Calculated properties

rev-vdW-DF2 predicts that Zr3Te2 (space group I4/mmm) (+1.5% biaxial strain in the (001) plane) has a DOS within ~0.2 eV of EF of 0.632 states/eV per atom, an elastic strain energy of 6.309 meV atom⁻¹ and an average in-plane stress (tensile positive) of 2.718 GPa.
HSE06 gives a sheet of TaMoS2Se2 (+4% uniaxial strain along a shortest lattice vector, other dimensions held) a DOS within ~0.2 eV of EF of 0.225 states/eV per atom, an elastic strain energy of 19.34 meV atom⁻¹ and a 2D uniaxial stress σ (positive in tension) of 4.553 N/m.
PBEsol gives HfNbLiCuSn4 (space group Pmm2) (on the lattice of HfZrLiCuSn4) a DOS within ~0.2 eV of EF of 0.278 states/eV per atom.
PBEsol+SOC gives cubic AlMo₂Mn (space group #216) (remark: not the ground state) a DOS within ~0.2 eV of EF of 0.817 states/eV per atom, a largest local magnetic moment (spin contribution) of 1.706 μB and a maximum absolute m_orb over all atomic sites of 0.037 μB.
rVV10 predicts that CdI2-type titanium ditelluride (under biaxial strain of -3% in the (112̄0) plane, other dimensions fixed) has a DOS within ~0.2 eV of EF of 0.508 states/eV per atom, an average electron speed at the Fermi level of 4.043 10⁵ m/s, an elastic strain energy of 15.18 meV atom⁻¹ and an average in-plane stress (tensile positive) of -3.008 GPa.
r²SCAN predicts that orthorhombic Zr₂Nb₄FeAs₂ (space group #38) has a DOS within ~0.2 eV of EF of 0.442 states/eV per atom.
WC predicts that Hf3Pb (space group Cmcm) has a DOS within ~0.2 eV of EF of 0.773 states/eV per atom.
PBEsol gives hexagonal Pt₂In (space group #194) (biaxial ε∥ = -1%, (0001) plane) a DOS within ~0.2 eV of EF of 0.285 states/eV per atom, an elastic strain energy of 4.603 meV atom⁻¹ and an average in-plane stress (tensile positive) of -4.544 GPa.
LDA gives tetragonal potassium tetrafluoroaurate (KAuF₄) (space group #123) a DOS within ~0.2 eV of EF of 0.159 states/eV per atom.
rVV10 gives cubic WCo₇ (space group #225) a DOS within ~0.2 eV of EF of 1.016 states/eV per atom, a spin polarization near the Fermi level of -59.88 % and a largest local magnetic moment (spin contribution) of 1.967 μB.
PBEsol predicts that tetragonal La₄SnSiGe₄ (space group #83) (remark: doubtful) has a DOS within ~0.2 eV of EF of 0.450 states/eV per atom.
BEEF-vdW predicts that trigonal V₃Mo₂Cr₄ (space group #164) has a DOS within ~0.2 eV of EF of 0.595 states/eV per atom.